Calculated properties

formula, symmetry, case, theory, result
TiNiCu2, P21/m, +0.5% biaxial strain in the (001) plane, DFT-PBEsol, "density of states within about 0.2 eV of the Fermi level 0.681 states/eV per atom; energy relative to the unstrained cell 0.529 meV/atom; mean in-plane stress, positive in tension 1.427 GPa"
Heusler ScPt₂Al, -, -, DFT-r2SCAN, density of states within about 0.2 eV of the Fermi level 0.415 states/eV per atom; mean Fermi velocity 7.766 10⁵ m/s